Computed values

| formula | symmetry | theory | E_f [eV/atom] |
|---|---|---|---|
| TlK2Sb2 | Pnma | r2SCAN | -0.43 |
| Zn4Ge3Mo3O16 | Pmc21 | r2SCANh | -1.88 |
| In2Y | Cmmm | r2SCAN | -0.57 |
| KCuP | P-6m2 | r2SCAN | -0.33 |
| NaGeNbO5 | P21/c | r2SCAN+rVV10 | -2.44 |
| D03 Mg3Y | - | r2SCAN | -0.10 |
| CaZnAl | Pnma | r2SCAN | -0.34 |
| C3N4 | Cmcm | r2SCAN+rVV10 | 0.26 |